Calculated properties

According to LAK on r²SCAN geometries, an O atom (bonded to 3 In and 1 Zn; 2.77 Å from the defect) at an O vacancy (charge +2; the missing O was bonded to 2 In, 1 Ga and 1 Zn; nearest metals Zn at 2.2 Å, Ga at 2.3 Å, In at 2.5 Å, In at 2.5 Å and Ga at 3.2 Å) in amorphous In-Ga-Zn-O (In:Ga:Zn = 4:1:1) (remark: such values missed their lab check; a learned potential made the glass; includes a lasting rearrangement of the glass) has a ¹⁷O quadrupolar coupling constant C_Q of 3.33 MHz.
At the HSE06 level, a substitutional Cl impurity at the O site paired with a substitutional Ge impurity at the Al site in sapphire (Al2O3) (charge -1, spin 1/2, about C1 symmetry, nucleus: O with 3 Al at 1.78 to 1.88 Å, 2.84 Å from the atom with the most spin) shows a N_p↑ − N_p↓ in the atom's PAW sphere of 0.016 electrons.
At the DD-PBE0 on HSE06 geometries level, a substitutional Co impurity at the Si site in Si2N2O (Cmc21) (charge +1, spin 3, about C1 symmetry, nucleus: Si with 1 O at 1.61 Å and 3 N at 1.71 to 1.76 Å, 3.22 Å from the atom with the most spin, mean of 2 alike) (remark: the isotropic part lacks core polarization) shows a Fermi-contact hyperfine coupling a for silicon-29 of 4.25 MHz and a b(²⁹Si) (A∥ = a + 2b) of -0.32 MHz.
According to rev-vdW-DF2, HCOOH on acac-precovered Ru(10-15) (1.8 acac/nm²) (1.69 nm² cell, acac: acetylacetonate) has a d_min(O–Ru), adsorbate O to surface Ru of 2.01 angstrom, a d_min(C–Ru), adsorbate C to surface Ru of 2.11 angstrom, a longest O–C bond in the adsorbed species of 1.44 angstrom, a C–H bond length in the adsorbate of 1.10 angstrom and an O–H bond length in the adsorbate of 0.99 angstrom.
At the LDA level, antipolar orthorhombic Pbca ZrO2 with a gallium cation fraction of 6.25% and a compensating oxygen-vacancy concentration of 1.56% of O sites (clamped to the polar phase's (111) plane at +1% biaxial strain, in its own lowest orientation, one quasi-random Zr30Ga2O63 cell) (remark: not checked against measurements) shows a minimum pseudocubic lattice parameter of 4.998 angstrom, a middle pseudocubic lattice parameter of 5.050 angstrom and a pseudocubic long-axis length of 5.209 angstrom.
At the r²SCAN+rVV10 level, SiH3(NMe2) adsorbed on β-Si3N4(10-10) with 4.5 NH2 and 4.5 NH per nm² (coverage 0.76 per nm², intact) shows a net Bader charge of the adsorbate of 0.00 e and an adsorption-induced vacuum level shift of -0.09 eV.
At the r2SCAN level, an O atom (bonded to 1 In, 1 Ga and 1 Zn; 3.01 Å from the defect) at an O vacancy holding one H (charge +1; as H on metal; the missing O was bonded to 1 Ga and 2 Zn; nearest metals Ga at 1.8 Å, Zn at 1.9 Å, Zn at 2.1 Å, Zn at 2.9 Å and Ga at 3.3 Å) in amorphous In-Ga-Zn oxide (In:Ga:Zn = 2:1:3) (remark: not checked against measurements; a learned potential made the glass; without the cell's charged background, about 0.2 eV higher per unit of positive charge; with the core hole its sign may differ) shows a ΔE_B(O 1s, initial state) with respect to the pristine-film O average of -0.24 eV and a defect-induced initial-state shift in the O 1s binding energy of the same atom of -0.02 eV.
At the CCSD(T)//ωB97X-D3(BJ) level, the gas-phase dissociative electron attachment e⁻ + Ti(MeCp)H3 → TiH3⁻ + MeCp (remark: not checked against measurements; some of this molecule's thresholds have a large triples correction) shows a 0 K thermochemical limit for the reaction of 3.18 eV.